According to transition-state theory on ωB97M-V//r2SCAN+rVV10, the reaction Mo(CO)6 → Mo(CO)5* + CO on alpha-cristobalite SiO$_2$(101) with 4.9 surface NH$_2$ sites/nm² (1.63 nm² slab cell, gas phase at 10 Pa) (remark: r2SCAN+rVV10 missed its lab check on sticking probabilities; the slab has a lower form; the surface is metastable, as it has a lower form) has a log10 of net reaction events per site per second at 150 °C, disregarding competing reactions of -8.1, a log10 of net reaction events per site per second at 250 °C, disregarding competing reactions of -6.6, a log10 of net reaction events per site per second at 350 °C, disregarding competing reactions of -5.5 and a log10 of net reaction events per site per second at 450 °C, disregarding competing reactions of -4.7.
According to transition-state theory on r2SCAN+rVV10, the reaction MoO2Cl2 → MoO2Cl* + Cl* at a full inhibitor layer of 3-hexyne (bound by hexyne + H* → C6H11*; 2.5 per nm²), less one molecule per cell, on amorphous HfO2 with 6.7 OH per nm² (1.19 nm² cell, gas at 10 Pa) (remark: not checked against measurements; from a constrained structure, not a true saddle; in the adsorbed product the ligand only bridges to the surface; no saddle was found; one patch of a glass that a learned potential made; the product can fall back, so it assumes a further step that takes 1 s; with estimated vibrations) has a log10 of net reaction events per site per second at 250 °C, disregarding competing reactions of 1.3, a log10 of net reaction events per site per second at 400 °C, disregarding competing reactions of -2.1 and a log10 of net reaction events per site per second at 550 °C, disregarding competing reactions of -4.2.
According to transition-state theory on rev-vdW-DF2//r2SCAN+rVV10, the reaction Hf(NEtMe)4 → HfC9H24N3* + C3H8N* (Hf(NEtMe)4 = tetrakis(ethylmethylamido)hafnium) on bare NiSi(010), in the setting Pnma, whose b is the shortest axis (2.26 nm² cell, gas at 10 Pa) (remark: this method missed its lab check on sticking probabilities; the slab has a lower form) has a log10 of net reaction events per site per second at 150 °C, disregarding competing reactions of 4.1, a log10 of net reaction events per site per second at 250 °C, disregarding competing reactions of 4.0, a log10 of net reaction events per site per second at 350 °C, disregarding competing reactions of 2.2 and a log10 of net reaction events per site per second at 450 °C, disregarding competing reactions of -0.9.
According to transition-state theory on HSE06-D3(BJ)//r2SCAN+rVV10, the reaction C2H5O* + H2O → EtOH + OH* at a full inhibitor layer of ethanol (bound by EtOH + OH* → C2H5O* + H2O; 4.7 per nm²) on amorphous Ta2O5 with 4.7 OH per nm² (1.27 nm² cell, gas at 10 Pa) (remark: r2SCAN+rVV10 missed its lab check on layers' densities and losses; one patch of a glass that a learned potential made; the loss may only thin the layer; the slab has a lower form) has a log10 of net reaction events per site per second at 150 °C, disregarding competing reactions of -0.5, a log10 of net reaction events per site per second at 250 °C, disregarding competing reactions of -0.2, a log10 of net reaction events per site per second at 350 °C, disregarding competing reactions of -0.1 and a log10 of net reaction events per site per second at 450 °C, disregarding competing reactions of 0.1.